Calculated properties

Calculations on the reaction CH3NH2* → CH3* + NH2* on Mo(111) with r2SCAN+rVV10//rev-vdW-DF2 (remark: the same calculation in rev-vdW-DF2 missed its lab check) yield an activation barrier from the adsorbed reactant of 1.57 eV and an energy of the transition state relative to the gas-phase reactant of 0.19 eV.
Calculations on the reaction Cu(P(CH3)3)(acac)* → Cu(CH3C(O)CHC(CH2)O)(P(CH3)3)* + H* on Al-terminated θ-CuAl2(001) (acac: acetylacetonate) with r2SCAN+rVV10//rev-vdW-DF2 (remark: the same calculation in rev-vdW-DF2 missed its lab check; a bond is so stretched that an adsorbate may be little more than its pieces; a reactant or product has no intact minimum) yield an activation barrier from the adsorbed reactant of 1.81 eV.
Calculations on the elementary step SiFI3* + * → SiI3* + F* on Mo3Si(110) with Si termination with rev-vdW-DF2 (remark: this method missed its lab check) yield an activation barrier from the adsorbed reactant of 1.62 eV and an energy of the transition state relative to the gas-phase reactant of -0.74 eV.
With rev-vdW-DF2, we obtain for the reaction RhCp(CO)2* → Rh(cyclo[CCHCHCHCH])(CO)2* + H* on Rh(111) precovered with 1.9 (Cp) per nm² (cell cross-section 1.57 nm^2) (remark: this method missed its lab check on clean surfaces' barriers) an activation barrier from the adsorbed reactant of 0.70 eV, an energy of the transition state relative to the gas-phase reactant of -2.46 eV and an energy of the transition state less that on the clean surface, both relative to the gas of 0.18 eV.
With RPBE//rev-vdW-DF2, we obtain for the formation of acac* and Si(CH3)3* from Si(CH3)3(OC(CH3)(CHC(CH3)(O)))* on the (0001) surface of ruthenium (acac: acetylacetonate) (remark: the reactant is unbound in this method, so this means little) an activation barrier from the adsorbed reactant of 1.32 eV.
With rev-vdW-DF2, we obtain for CF3(ads) → CF2(ads) + F(ads) on the Ir(111) surface (remark: this method missed its lab check) an activation barrier from the adsorbed reactant of 0.32 eV.
Calculations on the reaction CH2CC* → CHCC* + H* on Si-terminated C49-TiSi2(021) (axes a < c < b) with RPBE//rev-vdW-DF2 yield an activation barrier from the adsorbed reactant of 1.00 eV.
With optB88-vdW//rev-vdW-DF2, we obtain for WO(C2H4)F3* dissociation into WOF3* and C2H4* on W(110) (remark: the same calculation in rev-vdW-DF2 missed its lab check) an activation barrier from the adsorbed reactant of 0.34 eV.
With optB88-vdW//rev-vdW-DF2, we obtain for the reaction Al(CH2CHCH2)(N(CH3)2)* → Al(N(CH3)2)* + CH2CHCH2* on Al/Ni-terminated NiAl(110) (remark: the same calculation in rev-vdW-DF2 missed its lab check) an activation barrier from the adsorbed reactant of 1.04 eV.
Calculations on the reaction CH2C* → CH2* + C* on Al/Co-terminated CoAl(110) with r2SCAN+rVV10//rev-vdW-DF2 (remark: the same calculation in rev-vdW-DF2 missed its lab check; the slab's lower magnetic state isn't used) yield an activation barrier from the adsorbed reactant of 2.08 eV.
Calculations on SiH2SiH2* dissociation to 2 SiH2* on the Si termination of NbSi2(10-12) with rev-vdW-DF2 (remark: this method missed its lab check; an adsorbate has partly split) yield an activation barrier from the adsorbed reactant of 0.29 eV.
With optB88-vdW//rev-vdW-DF2, we obtain for SiHI2_ad → SiHI_ad + I_ad on RhSi(011) (MnP-type, Si-terminated, axes b < a < c) (remark: the same calculation in rev-vdW-DF2 missed its lab check) an activation barrier from the adsorbed reactant of 0.01 eV.
Calculations on the reaction Ta(NH2)Br2* → Ta(NH)Br2* + H* on N-terminated ε-TaN(10-11) with rev-vdW-DF2 (remark: this method missed its lab check) yield an activation barrier from the adsorbed reactant of 0.83 eV.
Calculations on the reaction W((CH3)3CN)2(N(CH3)2)* → W((CH3)3CN)(N(CH3)2)* + (CH3)3CN* on Si-terminated tetragonal WSi2(112) with optB88-vdW//rev-vdW-DF2 (remark: the same calculation in rev-vdW-DF2 missed its lab check) yield an activation barrier from the adsorbed reactant of 1.12 eV.
Calculations on the reaction Mo(CH3C(CH2)(CH3)N)((CH3)3CN)(N(CH3)2)2* → Mo((CH3)3CN)(N(CH3)2)2* + CH3C(CH2)(CH3)N* on Si-terminated tetragonal MoSi2(112) with RPBE//rev-vdW-DF2 (remark: the barrier may be far too high, as the path may not begin at the reactant's lowest pose) yield an activation barrier from the adsorbed reactant of 2.05 eV.
Calculations on the reaction Mo(NH)F5* → MoNF5* + H* on Mo/N-terminated β-Mo2N(001) with rev-vdW-DF2 (remark: this method missed its lab check) yield an activation barrier from the adsorbed reactant of 0.73 eV.
With optB88-vdW//rev-vdW-DF2, we obtain for the elementary step SiHI2* + * → SiHI* + I* on NiSi2(111) with Si termination (remark: the same calculation in rev-vdW-DF2 missed its lab check) an activation barrier from the adsorbed reactant of 0.59 eV.
Calculations on SiH3Cl* → SiH2Cl* + H* on Si-precovered Ni/Si-terminated NiSi(111) (2.6 Si/nm²) (cell cross-section 1.16 nm^2) with r2SCAN+rVV10//rev-vdW-DF2 (remark: the same calculation in rev-vdW-DF2 missed its lab check on clean surfaces' barriers) yield an activation barrier from the adsorbed reactant of 0.29 eV, a reverse activation barrier from the separately adsorbed products of 1.16 eV and an energy of the transition state relative to the gas-phase reactant of -0.05 eV.
With optB88-vdW//rev-vdW-DF2, we obtain for the surface dissociation step OSiO* + * → SiO* + O* on Al/Sc-terminated Al3Sc(111) (remark: the same calculation in rev-vdW-DF2 missed its lab check) an activation barrier from the adsorbed reactant of 0.17 eV.
Calculations on the reaction Ti(HN(CH3)2)(N(CH3)2)N* → Ti(N(CH3)2)N* + HN(CH3)2* on N/Ti-terminated TiN(100) with RPBE//rev-vdW-DF2 yield an activation barrier from the adsorbed reactant of 1.05 eV.
With optB88-vdW//rev-vdW-DF2, we obtain for the surface dissociation step Ir(CH2CHCH2)3* + * → Ir(CH2CHCH2)2(CH2CHCH)* + H* on Al/Ir-terminated IrAl(110) (remark: the same calculation in rev-vdW-DF2 missed its lab check; the barrier may be too low, as DFT didn't follow the whole path) an activation barrier from the adsorbed reactant of 0.31 eV and an energy of the transition state relative to the gas-phase reactant of -0.45 eV.
With rev-vdW-DF2, we obtain for the reaction Rh(Me-amd)* → Rh* + Me-amd* on Al/Rh-terminated RhAl(110) (Me-amd: N,N'-dimethylacetamidinate) (remark: this method missed its lab check) an activation barrier from the adsorbed reactant of 0.08 eV.
With RPBE//rev-vdW-DF2, we obtain for the reaction Ru(acac)3* → Ru(acac)2* + acac* on Al-terminated RuAl(100) precovered with 1.2 acac per nm² (1.61 nm² cell, acac: acetylacetonate) (remark: the path may rise further; only an estimate, as no saddle converged) an activation barrier from the adsorbed reactant of 0.22 eV.
With RPBE//rev-vdW-DF2, we obtain for CH3NH* ⟶ CH2NH* + H* at the Ni-terminated (100) facet of δ-phase Ni2Si (lattice constants b < a < c) an activation barrier from the adsorbed reactant of 1.04 eV.